Calculated properties

- Cu2HgGeSe3Te (Cm, monoclinic), uniaxial [010] strain of +1.2%: r2SCAN volume per atom 24.6 Å³/atom
- Y8C2BiAs3 (Amm2, orthorhombic), at the lattice parameters of Y8C2BiSb3: BEEF-vdW near-Fermi-level density of states (DOS, window half-width ≈ 0.4 eV) 0.753 states/eV per atom
- TaTiRh2 (P4/mmm, tetragonal): LDA volume per atom 14.8 Å³/atom
- Nb2Co4Si3 (P-3m1, trigonal): PBEsol wavenumber of the lowest-lying optical phonon at the Brillouin zone centre (negative if imaginary) -166.7 cm^-1
- Hf3Co6B3Si2Ge (Fmm2, orthorhombic), -2.25% biaxial (001) strain at constant perpendicular cell length: r²SCAN+rVV10+SOC near-Fermi-level density of states (DOS, window half-width ≈ 0.4 eV) 0.422 states/eV per atom, strain energy 21.08 meV atom⁻¹, mean in-plane stress (negative in compression) -13.71 GPa
- TaGeSb (P4/nmm, tetragonal): PET-OMat-S (machine-learned potential) (remark: without LO-TO splitting) maximum zone-center phonon frequency (no LO-TO splitting) 212 cm^-1
- gallium vanadate (C2/m, monoclinic): r2SCAN crystallographic density D_x 4.502 g/cm3, nearest-neighbor distance averaged over all atoms 1.780 angstrom, lattice parameter a 12.06 angstrom, cell length b 3.627 angstrom, unit cell dimension c 6.529 angstrom, ∠(a, c) of the conventional cell 107.5 deg
- ordered In0.75Al0.25As0.5Sb0.5 (P-4m2, tetragonal), uniaxial [100] strain of +2.4%: MACE-MPA-0+D3(BJ) (machine-learned potential) strain energy 2.871 meV atom⁻¹, σ_uniaxial (tensile > 0) 1.291 GPa
- Hf2TiSiO8 (Cmm2), -3% biaxial strain in the (001) plane: PBEsol theoretical E_gap 2.22 eV
- zinc metagermanate (Cmcm, orthorhombic): PBEsol+D3(BJ) theoretical minimum direct band gap 1.914 eV
- Ga4BP5 (R3m, rhombohedral): HSE12 theoretical E_gap 1.70 eV
- CaTl2I4 (C2/m, monoclinic): PBEsol transverse wave speed c_T in a polycrystalline solid 1.107 km/s, θ_D from the mean sound velocity 107.2 K
- Hf4AlC2As (P-6m2), on the lattice of Hf4SnC2As: r2SCAN near-Fermi-level density of states (DOS, window half-width ≈ 0.2 eV) 0.388 states/eV per atom
- PbSrSTe (R3m): LDA directional harmonic mean hole mass ⟨1/m_h*⟩⁻¹ 0.365 m0, Voigt–Reuss–Hill shear modulus 27.46 GPa, polycrystalline Young's modulus (Hill) 69.74 GPa, elastic tensor component C11 84.85 GPa, elastic tensor component C12 27.63 GPa
- Mg2Sn2SiO8 (C2/m, monoclinic): PBEsol+D3(BJ) directional harmonic mean hole mass ⟨1/m_h*⟩⁻¹ 2.181 m0
- MnNiAl2 (P4/mmm): HSE06 (remark: doubtful: the result may have an error that comes from the set-up or the analysis) wavenumber of the lowest-lying optical phonon at the Brillouin zone centre (negative if imaginary) -239.3 cm^-1
- MnRu2As (P4/mmm, tetragonal), magnetic configuration: parallel: LDA magnetic moment 0.90 Bohr magnetons per atom
- Ge2Si3C2 (R3m, rhombohedral), P = 1.5 GPa: PBEsol near-Fermi-level density of states (DOS, window half-width ≈ 0.4 eV) 0.181 states/eV per atom
- Pt2Cu3Ga2 (R3m): PBEsol volume per atom 13.6 Å³/atom
- FePd2Rh (I-4m2, tetragonal): HSE06 theoretical E_gap 0.00 eV
- MoTiS2Se2 (P-6m2): MACE-MPA-0 (machine-learned potential) (remark: doubtful: it includes the strain energy of another functional's geometry) formation energy per atom -0.89 eV atom⁻¹
- MnTiMoCo (P4mm): PBEsol wavenumber of the lowest-lying optical phonon at the Brillouin zone centre (negative if imaginary) 164.6 cm^-1
- Cu2ZnSiSSe3 (P1, triclinic): evGW0@r²SCAN theoretical E_gap 1.88 eV
- Cs3SF (Pm-3m): evGW@r²SCAN (remark: doubtful: the result may have an error that comes from the set-up or the analysis) median energy of optical excitations 9.411 eV